DFT results

* clean Cu(111), reaction [CH3S]* + Ru(EtCp)2 → EtCp* + [CH3S]Ru(EtCp) (Ru(EtCp)2 = bis(ethylcyclopentadienyl)ruthenium) at a full inhibitor layer of methanethiol (bound by MeSH → CH3S* + ½ H2; 6.1 per nm²), less one molecule per cell,, in-plane cell area 1.48 nm², pressure of the gas 10 Pa: transition-state theory on rev-vdW-DF2//r²SCAN+rVV10 (remark: not checked against measurements; a lower path may exist; from a constrained structure, not a true saddle; the products lie above the transition state; with estimated vibrations) log10 of the site-normalized net reaction rate in s⁻¹ at 150 °C, with competing channels neglected -28.9, log10 of the site-normalized net reaction rate in s⁻¹ at 250 °C, with competing channels neglected -22.8, log10 of the site-normalized net reaction rate in s⁻¹ at 350 °C, with competing channels neglected -18.7
* Y single atom on pristine 1T-phase SnS2 monolayer, free-standing: RPBE on r²SCAN+rVV10 geometries (remark: the same calculation in r2SCAN+rVV10 missed its lab check; may not be converged) maximum binding energy over all sites, relative to the free atom (positive = bound) 7.02 eV
* low-density amorphous InGaZnO4 (5.24 g/cm³), In atom (bonded to 4 O; to 5 O without the defect; 2.44 Å from the defect) at an O vacancy holding one H (charge +1; as H on metal; the missing O was bonded to 1 In, 2 Ga and 1 Zn; nearest metals Ga at 2.0 Å, Ga at 2.0 Å, Zn at 2.1 Å, In at 2.4 Å and Zn at 3.7 Å): DFT-r2SCAN (remark: not checked against measurements; a learned potential made the glass; the structure isn't a minimum in HSE06; without the cell's charged background, about 0.2 eV higher per unit of positive charge; with the core hole its sign may differ) In 1s binding energy shift without final-state effects, relative to the In average in the defect-free film 0.30 eV, In 1s binding energy shift without final-state effects, relative to the same atom in the absence of the defect 0.33 eV
* *COH → *CO + *H over Mo(321): optB88-vdW//rev-vdW-DF2 (remark: the same calculation in rev-vdW-DF2 missed its lab check) activation energy from the adsorbed reactant 0.50 eV
* fluorinated bixbyite In2O3(111), with 3.4 bridging F per nm², etch step HCl(g) → Cl (on 3 In) + H (on 1 O) (HCl splitting its H-Cl bond, starting over In and O), 1.78 nm² cell: r²SCAN+rVV10 (remark: charges from the smooth valence density) net Bader charge on the atoms originating from the gas, with the products adsorbed 0.01 e
* m-HfO2(001) surface hydroxylated with 7.6 bridge-bonded OH per nm², reaction O-H* + HfCl4 → O-HfCl3* + HCl (first ligand exchange), 1.06 nm² simulation cell: r²SCAN+rVV10 Hf–O distance for the bond formed in the reaction, in the product 1.98 Å
* substitutional S on the Si site at the Si-terminated CoSi2(111)/N-terminated WC-type TaN(0001) coincidence interface, solute coverage 1 atom per 0.86 nm², 7:12 coincidence cell, 10.9° rotation, TaN strained -2.2% and -2.2%: DFT-PBEsol (remark: the same calculation in r2SCAN missed its lab check; an idealized interface, with no sites tried inside the TaN; a lower structure may exist; the clean interface may be only metastable; the conductor would break within itself first; the fracture surfaces are metastable) change in Griffith work of interfacial separation per solute atom (Rice-Wang, negative if embrittling), solute on the CoSi2 fracture surface -1.33 eV
* N_Al defect 2.1 Å beneath the Al/Ru-terminated (110) surface of RuAl, N moves off-site on relaxation: BEEF-vdW on rescaled rev-vdW-DF2 geometries (remark: the same calculation in rev-vdW-DF2 missed its lab check on pure metals; metastable, as a structure with a displaced host atom lies over 1 eV lower) reaction energy of N-for-Al substitution by NH3 gas, with 3/2 H2(g) and solid Al as by-products 4.65 eV, E_segr from a like site at 4.2 Å depth to this site (negative if exothermic) -0.07 eV